First-principles data

1. MoF6/Mo(110): detailed balance with unit sticking on rev-vdW-DF2 (remark: this method missed its lab check on binding energies; an adsorbed state has a lower form, perhaps behind a barrier) log10 k_des(200 °C) in s⁻¹ -11.7, log10 k_des(300 °C) in s⁻¹ -7.1, log10 k_des(400 °C) in s⁻¹ -3.8
2. rutile GeO2 in P42/mnm, N on O's site next to N on O's site, charge +2, atom: N with 1 N at 1.24 Å and 2 Ge at 1.87 to 2.12 Å, part of the defect: HSE06 ΔSCF on r2SCAN geometries (remark: such values missed their lab check) N 1s XPS chemical shift vs. N on the O site (q = -1) 4.77 eV